Calculated properties

We ran PBEsol on neutral interstitial H in alpha-germanium (cell size N_atoms = 54) (remark: doubtful) and found that its average DOS within approximately ±0.4 eV of the Fermi level is 0.083 states/eV per atom. When the (110) face of chalcopyrite AISe in I-42d (thickness t = 8.6 Å) is calculated with rev-vdW-DF2 (remark: doubtful: it includes the strain energy of another functional's geometry), the surface energy is 0.40 J m⁻². When the (010) surface of SnSiO4 in Cmmm (12.9 Å film) is calculated with LAK, the ionization potential (IP) is 7.58 eV. When a C dopant on a Ge site in orthorhombic ordered Si0.75Ge0.25 in Imm2 (1 of 8 replaced) is calculated with r2SCAN, the substitution energy is 1.77 eV.